Computed values

gas-phase reaction CH3C(CH2)OH → CH3CCH + H2O by r²SCAN+rVV10//PBE0-D3(BJ) (remark: the same calculation in ωB97M-V missed its lab check on main-group barriers) => activation enthalpy ΔH‡ at 298 K, one step 321.8 kJ/mol
aqueous cleavage of the Si-C bond of Si(OH)3-CH2Cl (a cluster model of a low-k film, as made or after a plasma) by water, model with 3 extra explicit waters, reacting associatively in pure water by PBE0-D3(BJ)/SMD//B3LYP-D4 (remark: this method missed its lab check; the change with temperature is unreliable) => decadic logarithm of the Eyring–Polanyi rate per bond in s⁻¹ at 80 °C in neat water -13.0, decadic logarithm of the Eyring–Polanyi rate per bond in s⁻¹ at 160 °C in neat water -10.0
2D NbOI<sub>2</sub> (monolayer, NbOI<sub>2</sub> prototype), at +2% strain along the metal-oxygen chain axis with the other axis held, relaxed from a polar start by PBEsol with spin-orbit coupling (remark: not checked against measurements) => theoretical energy gap 0.87 eV
2×1 reconstruction of the Si<sub>0.5</sub>Ge<sub>0.5</sub> (100) surface terminated with one chlorine per dimerized atom, reaction PCl3 → PCl2* + Cl* (opening one of the surface's Si-Ge bonds), in-plane cell area 1.22 nm², pressure of the gas 10 Pa by transition-state theory on optB88-vdW//r²SCAN+rVV10 (remark: r2SCAN+rVV10 missed its lab check on sticking probabilities; one random arrangement of the alloy; the product can fall back, so it assumes a further step that takes 1 s) => log10 of the net rate per site in s⁻¹ at 150 °C, ignoring competing reactions -20.0, log10 of the net rate per site in s⁻¹ at 250 °C, ignoring competing reactions -18.6, log10 of the net rate per site in s⁻¹ at 350 °C, ignoring competing reactions -17.7, log10 of the net rate per site in s⁻¹ at 450 °C, ignoring competing reactions -17.1
gaseous Ga(CF3)3, name: tris(trifluoromethyl)gallium by r²SCAN-D4//ωB97X-D3(BJ) (remark: this method's mean absolute error is over its lab check's limit) => vertical IP 10.95 eV
gaseous Ge2H4, name: digermene by CCSD(T)//ωB97X-D3(BJ) => vertical IP 8.31 eV
MoHF4 adsorbed on Mo(110) by RPBE//rev-vdW-DF2 (remark: the same calculation in rev-vdW-DF2 missed its lab check; some starts fell apart, so it may be short-lived) => formation energy with Mo(s), HF(g) and H<sub>2</sub>(g) as reference states -2.99 eV
an O vacancy with added H near the interface of amorphous SiO2 on amorphous InGaZnO4, 0.8 Å into the amorphous InGaZnO4 from interface 1 by TASK (remark: one site in one model; shallow levels aren't counted; the passivant doesn't stay bonded at the defect; includes a wider rearrangement of the stack) => stable defect charge at E<sub>F</sub> − E<sub>V</sub> = 0, with E<sub>V</sub> that of a-InGaZnO<sub>4</sub> 3 e, q at E<sub>F</sub> = E<sub>CBM</sub> of amorphous InGaZnO<sub>4</sub> 1 e
cassiterite (tin dioxide), Al<sub>Sn</sub>, defects of charge -1 at 1 × 10²⁰ cm⁻³, no scattering by free electrons or holes by r²SCAN + T-matrix and Boltzmann transport (remark: this method missed its lab check on dopants that give free carriers; the defect's scattering is probably a little low) => average inverse phonon lifetime due to defects at 1.5 THz 0.90 ns⁻¹, average inverse phonon lifetime due to defects at 2 THz 2.8 ns⁻¹, average inverse phonon lifetime due to defects at 3 THz 14 ns⁻¹, average inverse phonon lifetime due to defects at 4 THz 41 ns⁻¹, average inverse phonon lifetime due to defects at 6 THz 82 ns⁻¹, average inverse phonon lifetime due to defects at 8 THz 95 ns⁻¹
gas-phase dissociative ionization e⁻ + InH2(NEt2) → InH2 + NEt2⁺ (rearranged) + 2 e⁻ by r²SCAN-D4//ωB97X-D3(BJ) (remark: not checked against measurements) => minimum energy thermochemically required for the reaction at 0 K 7.67 eV
bare monoclinic HfO2(-111), surface Hf atom (bonded to 6 O, and to N of the adsorbate; 1.2 Å below the adsorbate-free surface's top heavy atom) beside reacted SiMe2(NMe2)2 (split into C4H12NSi (on Hf and O) and C2H6N (on Hf)), coverage 0.76 per nm² by r²SCAN on r²SCAN+rVV10 geometries (remark: other products may be lower) => ground-state Bader charge of Hf 2.59 e, Bader charge of Hf with the core hole (hole charge included) 2.69 e
free pair of neutral germanium and krypton atoms, lowest-energy electronic state found by scalar-relativistic r²SCAN => HOMO level at 2 Å separation -3.90 eV, HOMO level at 2.2 Å separation -4.04 eV, HOMO level at 2.4 Å separation -4.16 eV, HOMO level at 2.6 Å separation -4.28 eV, HOMO level at 2.8 Å separation -4.38 eV
the aqueous conversion of [Cu(C3H2O4)2(H2O)]²⁻ (square pyramidal, doublet, ligand bound by 4 carboxyl O) to [Cu(C3H2O4)2]²⁻ (square planar, doublet, ligand bound by 4 carboxyl O), balanced by liquid water; ligand, in any protonation state: malonate by LC-ωPBE-D3(BJ)/SMD//B3LYP-D4 with no outer waters (remark: not checked against measurements) => ΔG° at 25 °C -4.5 kJ/mol
wurtzite gallium nitride, F<sub>N</sub>, charge +1, spin 1/2, about Cs symmetry, nucleus: F with 3 Ga at 2.05 to 2.07 Å, part of the defect, 2.67 Å from the atom with the most spin by DD-PBE0 on HSE06 geometries (remark: this charge is never the stable one) => Fermi contact hyperfine constant for ¹⁹F 1528 MHz, ¹⁹F axial hyperfine parameter (A∥ − a<sub>iso</sub>)/2 86.7 MHz, N↑ − N↓ in the atom's Voronoi cell 0.134 electrons
Si dangling bond (backed by two Si and one O) with B in place of the Si near the interface of HfO2 on Si(001), distance from interface 2 0.6 Å, within Si, underside (001) face adjoining HfO<sub>2</sub> by HSE (remark: one site in one model) => total spin moment in charge state 0 0.00 μB, shortest bond distance from the B atom, to a neighbouring O, charge state 0 1.335 Å, intrinsic atomic orbital (IAO) partial charge of B in charge state 0 0.03 e
single Rh atom on unsupported pristine single-layer graphene at 4% equibiaxial tensile strain, at its final position after adsorption by r²SCAN+rVV10 (remark: this method missed its lab check) => magnitude of z relative to the sheet midplane 1.73 Å